First-principles data

We ran HSE12 on a slab model of the (110) surface of VFeGa (film thickness ~10 Å) and found that its WF is 4.50 eV.

When a chromium atom occupying a manganese lattice site in C38-type manganese aluminum germanide (site fraction 1/8) is calculated with PBEsol, the substitution energy E_sub is 0.26 eV.

We ran r2SCAN+rVV10 on Cd substituting for Sb (site 3 of 3) in Mo2Sb3 (C2/m) (1 in 18) (remark: doubtful: it includes the strain energy of another functional's geometry) and found that its substitution energy E_sub is 0.94 eV.

We ran r2SCAN on neutral antisite tin on the titanium sublattice (site 3 of 3) in orthorhombic Ti₅Ga₂Sn (Fmmm, no. 69) (32-atom supercell) and found that its average DOS within approximately ±0.4 eV of the Fermi level is 1.037 states/eV per atom.